Simulation summary

pre-reactive complex in the gas-phase reaction of Al(CH3)3 with CH3C(O)OH forming Al(CH3C(O)O)(CH3)2 and CH4, singlet state / ωB97X-D3(BJ) / Al–C separation for the bond that undergoes scission in the reaction: 2.01 angstrom / Mayer bond order of the Al–C bond broken in the reaction: 0.89 / H–O separation for the bond that undergoes scission in the reaction: 1.00 angstrom / Mayer bond order of the H–O bond broken in the reaction: 0.87 / d(Al–O) for the bond formed by the reaction: 1.98 angstrom / Mayer bond order for the aluminum–oxygen bond established in the course of the reaction: 0.47